Relaxed structures from a DFT study of Sb on Ga's site at the coherent twin boundary on (111) in GaP (F-43m); a rotation twin

They can include metastable forms, forms that only their symmetry keeps from distorting, and reference structures, such as a clean host or a free molecule. Many lattices were held, and may come from another functional. Learned potentials proposed many of the starting structures, and made any amorphous part.

A periodic cell with the fault and a point defect at one site (143 Ga, 144 P and 1 Sb atoms), relaxed in r2SCAN:
288
Lattice="11.5961 -6.695 0 0 13.3901 0 0 0 37.8991" pbc="T T T"
P 9.679 -3.363 2.335
P 3.887 -0.018 2.337
P 7.746 -0.014 2.345
P 1.957 3.329 2.332
P 5.838 3.347 2.315
P 9.687 3.329 2.333
P 0.016 6.654 2.315
P 3.88 6.681 2.344
P 7.747 6.682 2.335
P 1.954 10.025 2.338
P 0.017 13.376 2.34
P 5.821 10.023 2.352
Ga 5.816 -1.134 3.137
Ga 9.677 -1.135 3.128
Ga 0.017 2.221 3.117
Ga 3.914 2.228 3.086
Ga 7.754 2.22 3.126
Ga 1.949 5.557 3.126
Ga 5.817 5.57 3.126
Ga 9.677 5.563 3.116
Ga 0.023 8.879 3.086
Ga 3.885 8.912 3.137
Ga 7.758 8.906 3.141
Ga 1.952 12.259 3.126
P 3.933 2.238 5.436
P 0.025 8.859 5.437
P 5.817 -1.137 5.507
P 9.674 -1.135 5.496
P 0.024 2.229 5.483
P 7.756 2.221 5.495
P 1.951 5.557 5.495
P 5.817 5.573 5.495
P 9.674 5.554 5.483
P 3.889 8.915 5.506
P 7.772 8.898 5.516
P 1.945 12.264 5.494
Ga 1.997 1.146 6.185
Ga 0.003 11.082 6.185
Ga 7.75 -2.257 6.296
Ga 5.828 1.1 6.284
Ga 9.682 1.096 6.284
Ga 7.74 4.45 6.29
Ga 0.013 4.455 6.291
Ga 3.889 4.451 6.283
Ga 1.958 7.787 6.283
Ga 5.825 7.8 6.296
Ga 9.719 7.775 6.291
Ga 3.875 11.149 6.294
P 2.166 1.336 8.498
P 11.52 4.147 8.497
P 7.742 -2.284 8.665
P 9.651 1.046 8.654
P 5.853 1.104 8.652
P 0.003 4.465 8.661
P 3.918 4.505 8.653
P 7.728 4.457 8.661
P 1.968 7.766 8.652
P 5.846 7.824 8.665
P 9.728 7.771 8.684
P 3.839 11.172 8.662
Ga 3.904 0.037 9.427
Ga 1.918 9.988 9.426
Ga 9.691 -3.37 9.489
Ga 7.744 -0.06 9.46
Ga 5.805 3.337 9.458
Ga 9.595 3.252 9.453
Ga 1.979 3.452 9.454
Ga 0.011 6.692 9.458
Ga 3.922 6.71 9.459
Ga 7.762 6.68 9.49
Ga 5.784 10.049 9.46
Sb 0.255 13.24 9.565
P 5.77 -3.332 11.839
P 3.814 0.023 11.817
P 7.696 0.011 11.84
P 11.572 0.012 11.837
P 1.918 3.366 11.834
P 5.775 3.362 11.837
P 9.64 3.351 11.833
P 3.837 6.719 11.84
P 1.886 10.076 11.815
P 9.636 -3.328 11.865
P 7.699 6.708 11.865
P 11.484 -6.63 12.189
Ga 3.829 -2.211 12.612
Ga 7.697 -2.21 12.641
Ga 11.582 -2.216 12.637
Ga 5.755 1.129 12.624
Ga 9.634 1.122 12.633
Ga 3.845 4.486 12.633
Ga 7.71 4.467 12.637
Ga 1.899 7.842 12.624
Ga 5.762 7.829 12.641
Ga 1.911 1.152 12.688
Ga 11.554 4.465 12.687
Ga 9.545 -5.511 12.764
P 3.835 -2.213 14.984
P 7.698 -2.215 15.008
P 11.575 -2.216 15.002
P 1.923 1.148 15.041
P 5.77 1.134 14.994
P 9.639 1.125 15.001
P 3.846 4.482 15
P 7.708 4.476 15.002
P 11.566 4.459 15.041
P 1.904 7.829 14.994
P 5.769 7.833 15.008
P 9.591 -5.536 15.102
Ga 11.568 -4.441 15.807
Ga 1.908 -1.099 15.792
Ga 5.766 -1.096 15.785
Ga 9.637 -1.104 15.79
Ga 7.707 2.242 15.786
Ga 11.569 2.231 15.813
Ga 3.854 2.258 15.812
Ga 1.913 5.597 15.786
Ga 5.776 5.599 15.79
Ga 9.633 5.595 15.806
Ga 3.833 8.947 15.785
Ga 7.668 -4.426 15.853
P 7.69 -4.437 18.203
P 11.577 -4.444 18.17
P 1.914 -1.101 18.159
P 5.773 -1.099 18.154
P 9.644 -1.103 18.157
P 7.711 2.244 18.154
P 11.576 2.237 18.173
P 3.853 2.253 18.173
P 1.915 5.595 18.154
P 5.781 5.595 18.157
P 9.641 5.591 18.17
P 3.842 8.945 18.154
Ga 11.577 -6.68 18.947
Ga 3.846 0.017 18.948
Ga 7.71 0.013 18.942
Ga 3.847 6.712 18.942
Ga 1.912 10.057 18.948
Ga 5.761 -3.322 18.967
Ga 9.642 -3.33 18.955
Ga 11.577 0.006 18.952
Ga 1.916 3.366 18.951
Ga 5.786 3.365 18.952
Ga 9.642 3.358 18.951
Ga 7.708 6.71 18.955
P 11.586 -6.684 21.312
P 5.778 -3.331 21.327
P 9.652 -3.335 21.319
P 3.854 0.012 21.314
P 7.719 0.011 21.309
P 11.586 0.007 21.316
P 1.923 3.361 21.315
P 5.792 3.361 21.316
P 9.652 3.356 21.315
P 3.856 6.707 21.309
P 7.719 6.706 21.319
P 1.921 10.054 21.313
Ga 9.654 -5.569 22.1
Ga 3.848 -2.217 22.109
Ga 7.719 -2.219 22.101
Ga 11.586 -2.222 22.105
Ga 1.923 1.128 22.099
Ga 5.789 1.127 22.099
Ga 9.653 1.124 22.099
Ga 3.857 4.475 22.099
Ga 7.723 4.474 22.105
Ga 11.585 4.473 22.099
Ga 1.924 7.821 22.098
Ga 5.786 7.822 22.101
P 9.66 -5.572 24.465
P 3.859 -2.223 24.471
P 7.726 -2.224 24.466
P 11.593 -2.224 24.468
P 1.929 1.124 24.464
P 5.794 1.123 24.464
P 9.66 1.122 24.464
P 3.863 4.472 24.464
P 7.728 4.47 24.468
P 11.592 4.471 24.464
P 1.93 7.818 24.463
P 5.794 7.818 24.466
Ga 7.728 -4.457 25.25
Ga 11.593 2.238 25.249
Ga 11.593 -4.457 25.251
Ga 1.928 -1.108 25.253
Ga 5.795 -1.108 25.252
Ga 9.66 -1.109 25.252
Ga 3.862 2.239 25.25
Ga 7.728 2.237 25.251
Ga 1.931 5.586 25.251
Ga 5.796 5.586 25.252
Ga 9.661 5.586 25.252
Ga 3.862 8.933 25.252
P 7.733 -4.461 27.614
P 1.935 -1.113 27.616
P 5.8 -1.113 27.615
P 9.666 -1.113 27.615
P 0.003 2.234 27.615
P 3.868 2.235 27.614
P 7.734 2.234 27.615
P 1.936 5.582 27.614
P 5.801 5.582 27.615
P 9.666 5.582 27.615
P 0.003 8.929 27.613
P 3.867 8.93 27.615
Ga 5.801 -3.346 28.406
Ga 9.666 -3.346 28.405
Ga 0.003 0.002 28.406
Ga 3.868 0.002 28.406
Ga 7.734 0.002 28.406
Ga 1.936 3.35 28.405
Ga 5.801 3.349 28.406
Ga 9.667 3.349 28.405
Ga 0.003 6.697 28.406
Ga 3.869 6.697 28.406
Ga 7.734 6.697 28.406
Ga 1.935 10.045 28.406
P 5.804 -3.351 30.782
P 9.67 -3.351 30.782
P 0.008 -0.004 30.781
P 3.872 -0.003 30.783
P 7.737 -0.004 30.782
P 1.939 3.344 30.782
P 5.804 3.344 30.783
P 9.67 3.344 30.782
P 0.006 6.692 30.782
P 3.872 6.692 30.782
P 7.737 6.692 30.782
P 1.939 10.039 30.783
Ga 7.738 -4.467 31.571
Ga 1.94 -1.12 31.571
Ga 5.805 -1.119 31.57
Ga 9.67 -1.12 31.57
Ga 0.007 2.227 31.568
Ga 3.872 2.228 31.571
Ga 7.738 2.228 31.57
Ga 1.94 5.576 31.569
Ga 5.805 5.576 31.57
Ga 9.672 5.576 31.568
Ga 0.006 8.923 31.571
Ga 3.872 8.923 31.57
P 5.809 -1.125 33.934
P 9.673 -1.125 33.933
P 0.012 2.219 33.93
P 3.877 2.223 33.935
P 7.741 2.223 33.932
P 1.943 5.571 33.932
P 5.809 5.572 33.933
P 9.677 5.571 33.93
P 0.01 8.918 33.935
P 3.876 8.918 33.933
P 7.741 8.918 33.935
P 1.946 12.264 33.935
Ga 7.742 -2.241 34.721
Ga 1.945 1.106 34.72
Ga 5.81 1.106 34.72
Ga 9.673 1.106 34.719
Ga 0.011 4.45 34.712
Ga 3.876 4.456 34.719
Ga 7.745 4.457 34.712
Ga 1.945 7.802 34.72
Ga 5.809 7.802 34.721
Ga 9.675 7.802 34.718
Ga 0.013 11.149 34.721
Ga 3.879 11.148 34.721
P 7.744 -2.244 37.088
P 1.949 1.1 37.086
P 5.814 1.103 37.085
P 9.677 1.1 37.084
P 0.014 4.441 37.074
P 3.881 4.452 37.084
P 7.753 4.455 37.074
P 1.947 7.797 37.085
P 5.81 7.798 37.087
P 9.679 7.797 37.084
P 0.017 11.144 37.086
P 3.885 11.142 37.086
Ga 9.677 -3.362 37.869
Ga 3.883 -0.018 37.872
Ga 7.745 -0.013 37.876
Ga 1.949 3.333 37.867
Ga 5.824 3.34 37.855
Ga 9.68 3.333 37.868
Ga 0.015 6.668 37.856
Ga 3.879 6.682 37.876
Ga 7.746 6.683 37.869
Ga 1.952 10.028 37.872
Ga 5.817 10.026 37.882
Ga 0.016 13.376 37.872

A periodic cell with the fault and a point defect at one site (143 Ga, 144 P and 1 Sb atoms), relaxed in r2SCAN:
288
Lattice="11.5961 -6.695 0 0 13.3901 0 0 0 37.8991" pbc="T T T"
P 9.666 -3.351 2.35
P 0.001 -0.001 2.349
P 3.866 -0.001 2.348
P 7.73 -0.001 2.344
P 1.933 3.346 2.349
P 5.797 3.344 2.349
P 9.667 3.347 2.343
P 0.001 6.692 2.345
P 3.866 6.69 2.343
P 7.733 6.694 2.344
P 1.934 10.044 2.349
P 5.798 10.041 2.344
Ga 7.73 -4.464 3.13
Ga 1.934 -1.114 3.141
Ga 5.799 -1.118 3.134
Ga 9.661 -1.117 3.13
Ga 0.004 2.228 3.142
Ga 3.863 2.228 3.141
Ga 7.735 2.232 3.129
Ga 1.934 5.578 3.135
Ga 5.802 5.578 3.129
Ga 9.664 5.577 3.135
Ga 0.003 8.923 3.13
Ga 3.866 8.921 3.128
P 1.933 -1.113 5.509
P 5.797 -1.117 5.499
P 9.656 -1.116 5.493
P 0.005 2.227 5.51
P 3.862 2.227 5.509
P 7.739 2.233 5.492
P 1.933 5.575 5.5
P 5.806 5.578 5.493
P 9.666 5.577 5.5
P 0.002 8.918 5.494
P 3.866 8.915 5.492
P 7.726 8.928 5.494
Ga 9.656 -5.576 6.278
Ga 7.729 -2.233 6.29
Ga 11.587 -2.23 6.276
Ga 1.934 1.114 6.327
Ga 5.808 1.12 6.274
Ga 9.665 1.113 6.287
Ga 3.875 4.465 6.277
Ga 7.735 4.461 6.29
Ga 1.934 7.806 6.29
Ga 5.799 7.807 6.287
Ga 0.003 11.147 6.278
Ga 3.865 11.144 6.274
P 11.576 -2.223 8.637
P 5.819 1.124 8.634
P 3.883 4.473 8.637
P 9.646 7.817 8.639
P -0.001 11.136 8.64
P 3.867 11.131 8.633
P 7.726 -2.232 8.658
P 1.936 1.114 8.71
P 9.663 1.113 8.652
P 7.736 4.462 8.657
P 1.933 7.803 8.657
P 5.799 7.806 8.652
Ga 9.658 -3.348 9.447
Ga 3.917 -0.034 9.396
Ga 5.802 3.347 9.445
Ga 1.931 3.4 9.401
Ga 11.554 6.668 9.406
Ga 1.933 10.035 9.446
Ga 7.735 -0.001 9.452
Ga 11.593 0.001 9.452
Ga 9.663 3.34 9.452
Ga 3.869 6.695 9.452
Ga 7.727 6.693 9.452
Ga 5.799 10.034 9.452
P 4.142 -0.167 11.725
P 1.924 3.649 11.735
P 11.355 6.558 11.747
P 9.661 -3.349 11.83
P 7.773 -0.009 11.831
P 11.583 0.038 11.83
P 5.794 3.345 11.828
P 9.638 3.322 11.831
P 3.877 6.73 11.832
P 7.696 6.683 11.831
P 1.932 10.041 11.829
P 5.827 10.007 11.83
Sb 1.95 1.117 12.548
Ga 7.728 -2.232 12.624
Ga 11.549 -2.169 12.633
Ga 5.873 1.118 12.63
Ga 9.665 1.118 12.634
Ga 11.566 4.399 12.633
Ga 3.903 4.522 12.631
Ga 7.728 4.461 12.624
Ga 1.932 7.809 12.623
Ga 5.801 7.806 12.634
Ga 9.592 7.817 12.634
Ga 3.9 11.084 12.631
P 7.728 -2.233 14.993
P 11.588 -2.225 14.999
P 5.8 1.115 14.996
P 9.659 1.117 15.002
P 3.864 4.469 14.997
P 7.724 4.462 14.993
P 11.589 4.458 14.998
P 1.928 7.813 14.993
P 5.793 7.811 15.003
P 9.651 7.812 14.999
P 3.865 11.153 14.996
P 1.924 1.116 15.186
Ga 11.557 -4.443 15.823
Ga 5.797 -1.117 15.785
Ga 9.654 -1.112 15.793
Ga 3.892 2.25 15.821
Ga 7.73 2.234 15.793
Ga 11.591 2.227 15.793
Ga 1.928 5.584 15.785
Ga 5.797 5.582 15.793
Ga 9.654 5.577 15.785
Ga 3.86 8.922 15.793
Ga 7.72 8.929 15.794
Ga 1.928 12.237 15.821
P 7.723 -4.458 18.16
P 11.576 -4.452 18.181
P 5.793 -1.114 18.153
P 9.655 -1.113 18.16
P 3.874 2.242 18.178
P 7.726 2.236 18.159
P 11.592 2.232 18.16
P 1.927 5.583 18.153
P 5.794 5.582 18.16
P 9.657 5.581 18.152
P 3.858 8.927 18.16
P 1.927 12.26 18.179
Ga 3.862 0.001 18.945
Ga 7.723 0.004 18.946
Ga 11.589 0.001 18.946
Ga 1.927 3.353 18.946
Ga 9.659 3.35 18.946
Ga 3.86 6.696 18.946
Ga 7.726 6.7 18.946
Ga 11.587 6.696 18.945
Ga 5.789 10.046 18.946
Ga 9.646 -3.338 18.965
Ga 5.803 3.357 18.963
Ga 1.927 10.032 18.964
P 11.591 -6.692 21.312
P 5.793 -3.344 21.312
P 9.653 -3.341 21.326
P 3.862 0.002 21.312
P 7.725 0.004 21.312
P 11.591 0.002 21.312
P 1.928 3.352 21.312
P 5.798 3.354 21.325
P 9.659 3.352 21.312
P 3.86 6.697 21.312
P 7.727 6.699 21.312
P 1.928 10.04 21.325
Ga 9.658 -5.576 22.102
Ga 3.861 -2.229 22.102
Ga 7.721 -2.226 22.107
Ga 11.591 -2.228 22.103
Ga 1.929 1.119 22.098
Ga 5.794 1.119 22.103
Ga 9.658 1.12 22.098
Ga 3.86 4.467 22.102
Ga 7.73 4.469 22.106
Ga 11.591 4.466 22.102
Ga 1.927 7.809 22.106
Ga 5.793 7.814 22.099
P 9.66 -5.575 24.468
P 3.862 -2.228 24.467
P 7.724 -2.226 24.471
P 11.592 -2.227 24.468
P 1.929 1.12 24.464
P 5.794 1.12 24.468
P 9.659 1.12 24.464
P 3.861 4.468 24.467
P 7.729 4.469 24.47
P 11.592 4.468 24.468
P 1.928 7.812 24.47
P 5.794 7.815 24.465
Ga 7.726 -4.459 25.254
Ga 11.593 -4.459 25.253
Ga 1.929 -1.112 25.253
Ga 5.793 -1.111 25.257
Ga 9.659 -1.111 25.254
Ga 3.861 2.235 25.253
Ga 7.727 2.236 25.253
Ga 11.591 2.236 25.253
Ga 1.929 5.582 25.257
Ga 5.794 5.584 25.254
Ga 9.66 5.584 25.257
Ga 3.861 8.93 25.253
P 7.728 -4.459 27.618
P 11.593 -4.459 27.618
P 1.93 -1.111 27.617
P 5.794 -1.111 27.62
P 9.66 -1.111 27.618
P 3.862 2.236 27.618
P 7.728 2.236 27.617
P 11.592 2.236 27.618
P 1.929 5.583 27.62
P 5.794 5.584 27.618
P 9.661 5.585 27.62
P 3.862 8.931 27.618
Ga 11.594 -6.691 28.411
Ga 5.795 -3.344 28.411
Ga 9.66 -3.343 28.41
Ga 3.861 0.005 28.412
Ga 7.726 0.005 28.411
Ga 11.593 0.004 28.411
Ga 1.929 3.352 28.411
Ga 5.795 3.352 28.41
Ga 9.659 3.352 28.411
Ga 3.861 6.7 28.411
Ga 7.727 6.699 28.411
Ga 1.929 10.047 28.409
P 5.797 -3.345 30.788
P 9.663 -3.344 30.787
P -0.001 0.003 30.788
P 3.864 0.003 30.788
P 7.73 0.003 30.788
P 11.595 0.003 30.788
P 1.932 3.351 30.788
P 5.797 3.35 30.787
P 9.662 3.351 30.788
P 3.864 6.698 30.788
P 7.73 6.698 30.788
P 1.932 10.045 30.786
Ga 7.731 -4.461 31.577
Ga 1.932 -1.113 31.577
Ga 5.797 -1.113 31.577
Ga 9.662 -1.113 31.577
Ga -0.001 2.235 31.577
Ga 3.864 2.234 31.577
Ga 7.73 2.235 31.577
Ga 1.932 5.582 31.577
Ga 5.797 5.582 31.577
Ga 9.663 5.582 31.577
Ga -0.001 8.93 31.577
Ga 3.864 8.93 31.577
P 7.731 -4.462 33.941
P 1.932 -1.114 33.94
P 5.798 -1.115 33.941
P 9.663 -1.115 33.941
P 0 2.233 33.94
P 3.865 2.233 33.94
P 7.73 2.233 33.941
P 1.932 5.581 33.941
P 5.798 5.58 33.94
P 9.663 5.58 33.941
P 0 8.928 33.94
P 3.865 8.928 33.94
Ga 9.664 -5.578 34.728
Ga 3.865 -2.23 34.727
Ga 7.732 -2.231 34.728
Ga 1.933 1.117 34.728
Ga 5.797 1.117 34.728
Ga 9.663 1.117 34.727
Ga 0 4.464 34.728
Ga 3.865 4.464 34.727
Ga 7.73 4.464 34.728
Ga 1.933 7.813 34.728
Ga 5.798 7.812 34.727
Ga 0 11.16 34.727
P 9.665 -5.58 37.093
P 3.866 -2.231 37.092
P 7.733 -2.233 37.094
P 1.933 1.116 37.093
P 5.797 1.115 37.093
P 9.664 1.115 37.092
P 0.001 4.463 37.093
P 3.865 4.462 37.092
P 7.73 4.462 37.094
P 1.933 7.812 37.093
P 5.799 7.81 37.092
P 0.001 11.159 37.092
Ga 5.798 -3.348 37.879
Ga 9.666 -3.349 37.882
Ga 0.001 0 37.882
Ga 3.865 0 37.882
Ga 7.731 0 37.879
Ga 1.933 3.347 37.882
Ga 5.797 3.346 37.882
Ga 9.665 3.348 37.878
Ga 0.001 6.694 37.879
Ga 3.866 6.694 37.878
Ga 7.732 6.694 37.878
Ga 1.934 10.044 37.882

A periodic cell with the fault and a point defect at one site (143 Ga, 144 P and 1 Sb atoms), relaxed in r2SCAN:
288
Lattice="11.5961 -6.695 0 0 13.3901 0 0 0 37.8991" pbc="T T T"
P 9.619 -3.333 2.291
P 3.861 -0.009 2.336
P 7.721 0 2.343
P 11.587 -0.009 2.343
P 1.922 3.348 2.336
P 9.657 3.345 2.347
P 5.801 3.35 2.323
P 3.86 6.687 2.343
P 7.725 6.691 2.347
P 11.588 6.691 2.339
P 1.922 10 2.295
P 5.785 10.04 2.343
Ga 11.548 -4.439 3.052
Ga 5.794 -1.12 3.136
Ga 9.652 -1.119 3.132
Ga 3.869 2.234 3.09
Ga 7.723 2.23 3.135
Ga 11.587 2.223 3.133
Ga 1.926 5.578 3.136
Ga 5.792 5.574 3.135
Ga 9.657 5.576 3.138
Ga 3.856 8.919 3.132
Ga 7.718 8.925 3.132
Ga 1.929 12.224 3.056
P 11.342 -4.29 5.372
P 3.997 2.306 5.446
P 1.958 11.982 5.38
P 5.8 -1.12 5.507
P 9.629 -1.085 5.503
P 7.735 2.244 5.505
P 11.578 2.195 5.503
P 1.93 5.581 5.507
P 5.81 5.577 5.505
P 9.671 5.583 5.509
P 3.872 8.883 5.503
P 7.687 8.929 5.503
Ga 7.73 -2.236 6.303
Ga 11.56 -2.159 6.301
Sb 1.853 1.077 6.322
Ga 5.834 1.105 6.311
Ga 9.642 1.121 6.299
Ga 11.577 4.41 6.293
Ga 3.874 4.498 6.311
Ga 7.735 4.467 6.303
Ga 1.928 7.811 6.303
Ga 5.79 7.791 6.299
Ga 9.604 7.821 6.292
Ga 3.912 11.092 6.302
P 9.681 -5.574 8.664
P 3.875 -2.231 8.672
P 7.738 -2.229 8.672
P 5.81 1.119 8.678
P 9.672 1.123 8.668
P 0.007 4.468 8.671
P 3.875 4.469 8.678
P 7.741 4.468 8.671
P 1.94 7.813 8.672
P 5.809 7.813 8.668
P 0.015 11.168 8.665
P 1.972 1.134 8.983
Ga 5.807 -3.349 9.469
Ga 9.672 -3.343 9.47
Ga 3.924 -0.023 9.541
Ga 7.747 0.005 9.47
Ga 1.944 3.404 9.539
Ga 5.81 3.353 9.475
Ga 9.677 3.354 9.465
Ga 0.005 6.701 9.468
Ga 3.879 6.703 9.47
Ga 7.745 6.702 9.464
Ga 11.587 6.688 9.523
Ga 1.942 10.045 9.471
P 5.809 -3.348 11.848
P 7.743 0.001 11.849
P 9.67 3.35 11.845
P 0.006 6.702 11.848
P 3.874 6.703 11.849
P 7.738 6.697 11.845
P 9.675 -3.346 11.851
P 3.9 -0.015 11.903
P 5.802 3.348 11.854
P 1.938 3.381 11.902
P 11.586 6.688 11.889
P 1.941 10.049 11.851
Ga 7.741 -2.231 12.639
Ga 1.944 1.12 12.626
Ga 9.671 1.121 12.639
Ga 7.738 4.466 12.637
Ga 1.94 7.816 12.639
Ga 5.808 7.813 12.639
Ga 9.659 -5.575 12.656
Ga 11.592 -2.215 12.664
Ga 5.822 1.119 12.663
Ga 3.882 4.48 12.662
Ga 0.003 11.15 12.656
Ga 3.88 11.143 12.664
P 9.666 -5.573 15.016
P 7.736 -2.229 15.005
P 1.94 1.118 15
P 5.812 1.122 15.022
P 9.67 1.119 15.005
P -0.001 4.47 15.022
P 3.879 4.469 15.021
P 7.739 4.467 15.003
P 1.939 7.812 15.005
P 5.806 7.813 15.005
P 0.008 11.155 15.016
P 3.872 11.151 15.022
Ga 7.734 -4.459 15.798
Ga 1.94 -1.112 15.795
Ga 5.805 -1.114 15.797
Ga 9.663 -1.11 15.801
Ga 0.009 2.233 15.795
Ga 3.87 2.233 15.796
Ga 7.743 2.238 15.8
Ga 1.939 5.582 15.797
Ga 5.811 5.584 15.8
Ga 9.67 5.581 15.794
Ga 0.007 8.925 15.798
Ga 3.871 8.92 15.801
P 7.736 -4.46 18.162
P 1.94 -1.114 18.16
P 5.805 -1.114 18.162
P 9.667 -1.111 18.164
P 0.007 2.234 18.16
P 3.872 2.234 18.161
P 7.74 2.235 18.164
P 1.939 5.581 18.162
P 5.807 5.583 18.164
P 9.67 5.582 18.16
P 0.007 8.927 18.162
P 3.872 8.925 18.164
Ga 5.804 -3.345 18.949
Ga 9.67 -3.345 18.946
Ga 0.007 0.002 18.946
Ga 3.871 0.002 18.947
Ga 1.939 3.349 18.947
Ga 5.805 3.35 18.947
Ga 9.671 3.351 18.949
Ga 0.006 6.697 18.949
Ga 7.739 6.698 18.949
Ga 1.939 10.044 18.946
Ga 7.735 0.003 18.95
Ga 3.872 6.695 18.95
P 5.801 -3.346 21.313
P 9.667 -3.346 21.311
P 0.004 0.001 21.311
P 3.869 0.001 21.312
P 7.734 0.002 21.314
P 1.936 3.349 21.312
P 5.802 3.349 21.312
P 9.668 3.349 21.313
P 0.003 6.696 21.313
P 3.869 6.695 21.314
P 7.735 6.697 21.313
P 1.936 10.044 21.311
Ga 9.667 -5.578 22.098
Ga 3.868 -2.231 22.098
Ga 7.734 -2.231 22.098
Ga 1.936 1.117 22.097
Ga 5.801 1.117 22.099
Ga 9.666 1.117 22.099
Ga 0.003 4.464 22.098
Ga 3.868 4.464 22.099
Ga 7.734 4.465 22.098
Ga 1.936 7.812 22.098
Ga 5.801 7.811 22.099
Ga 0.004 11.16 22.098
P 9.665 -5.579 24.462
P 3.866 -2.231 24.462
P 7.732 -2.232 24.462
P 1.933 1.116 24.462
P 5.799 1.116 24.463
P 9.664 1.116 24.463
P 0.001 4.464 24.462
P 3.866 4.464 24.463
P 7.732 4.464 24.462
P 1.933 7.811 24.462
P 5.799 7.811 24.463
P 0.001 11.159 24.462
Ga 7.732 -4.463 25.249
Ga 1.933 -1.116 25.248
Ga 5.798 -1.116 25.248
Ga 9.664 -1.116 25.248
Ga 0 2.232 25.248
Ga 3.866 2.232 25.248
Ga 7.731 2.232 25.248
Ga 1.933 5.579 25.248
Ga 5.798 5.579 25.248
Ga 9.664 5.579 25.248
Ga 0.001 8.927 25.248
Ga 3.865 8.927 25.248
P 11.593 -4.464 27.611
P 5.796 -1.117 27.612
P 9.661 -1.117 27.612
P 3.863 2.231 27.611
P 7.728 2.231 27.612
P 11.594 2.231 27.612
P 1.93 5.578 27.612
P 5.796 5.578 27.612
P 9.661 5.578 27.612
P 3.863 8.926 27.612
P 7.729 8.926 27.612
P 1.93 12.273 27.611
Ga 9.661 -3.348 28.404
Ga 3.861 -0.001 28.401
Ga 7.728 -0.001 28.403
Ga 11.593 -0.001 28.403
Ga 1.93 3.345 28.401
Ga 5.795 3.346 28.404
Ga 9.661 3.346 28.403
Ga 3.863 6.694 28.403
Ga 7.728 6.694 28.403
Ga 11.593 6.694 28.403
Ga 1.93 10.042 28.404
Ga 5.795 10.041 28.403
P 9.658 -3.349 30.781
P 3.857 -0.001 30.777
P 7.725 -0.001 30.779
P 11.591 -0.002 30.779
P 1.927 3.343 30.777
P 5.793 3.345 30.781
P 9.658 3.345 30.779
P 3.861 6.692 30.779
P 7.725 6.693 30.779
P 11.591 6.693 30.779
P 1.928 10.04 30.781
P 5.793 10.04 30.779
Ga 11.591 -4.466 31.568
Ga 5.79 -1.116 31.561
Ga 9.658 -1.117 31.568
Ga 3.86 2.229 31.568
Ga 7.726 2.23 31.569
Ga 11.59 2.229 31.568
Ga 1.928 5.574 31.561
Ga 5.793 5.578 31.569
Ga 9.658 5.577 31.565
Ga 3.861 8.924 31.568
Ga 7.725 8.924 31.568
Ga 1.927 12.272 31.568
P 11.588 -4.468 33.932
P 5.784 -1.115 33.921
P 9.655 -1.118 33.931
P 3.858 2.228 33.932
P 7.725 2.229 33.933
P 11.588 2.227 33.932
P 1.925 5.569 33.922
P 5.792 5.577 33.932
P 9.657 5.576 33.926
P 3.858 8.922 33.931
P 7.722 8.924 33.931
P 1.924 12.271 33.932
Ga 7.714 -2.23 34.705
Ga 11.588 -2.235 34.715
Ga 1.925 1.112 34.72
Ga 5.791 1.113 34.715
Ga 9.656 1.112 34.722
Ga 3.858 4.461 34.715
Ga 7.727 4.462 34.716
Ga 11.587 4.459 34.716
Ga 1.925 7.798 34.706
Ga 5.791 7.808 34.721
Ga 9.654 7.806 34.716
Ga 3.857 11.155 34.715
P 7.703 -2.225 37.065
P 11.583 -2.238 37.079
P 1.924 1.112 37.087
P 5.789 1.114 37.08
P 9.655 1.112 37.089
P 3.858 4.459 37.08
P 7.729 4.463 37.08
P 11.586 4.457 37.08
P 1.924 7.786 37.067
P 5.789 7.807 37.089
P 9.652 7.807 37.08
P 3.853 11.152 37.079
Ga 9.63 -3.34 37.837
Ga 1.921 10.013 37.839
Ga 3.859 -0.006 37.867
Ga 7.719 -0.001 37.873
Ga 11.586 -0.009 37.873
Ga 1.924 3.347 37.867
Ga 5.797 3.348 37.859
Ga 9.656 3.344 37.877
Ga 3.858 6.687 37.874
Ga 7.723 6.692 37.876
Ga 11.584 6.689 37.869
Ga 5.784 10.04 37.872
